Simulation summary

Crystal & Space group & System & Theory & Remark & Hall carrier density at 295 K from the absolute value of the average Hall coefficient [×10²² cm⁻³] & Hall mobility at 295 K normalized to a 1 nm mean free path [cm²/(V s)] \\
\hline
Y2Al3Si2 & C2/m & r2SCAN structure, axes b < c < a & LAK + Boltzmann transport with a constant mean free path & the same calculation in r2SCAN missed its lab check & 1.25 & 2.53 \\
NiBi2 & C2/m, #12 & r2SCAN-optimized geometry with lattice parameters b < c < a & r²SCAN with spin–orbit coupling + Boltzmann transport with a constant mean free path & the same calculation in r2SCAN missed its lab check; the mean Hall coefficient's sign depends on the scattering that is assumed & 1.60 & 1.78 \\
Ba5Al5Pb & P-6m2, #187 & r2SCAN-optimized geometry & PBEsol + Boltzmann transport with a constant mean free path & the same calculation in r2SCAN missed its lab check & 0.535 & 2.82 \\
Hf3Nb2Ga3 & P6_3/mcm, #193 & r2SCAN-optimized geometry & r²SCAN + Boltzmann transport with a constant mean free path & this method missed its lab check & 0.803 & 2.49 \\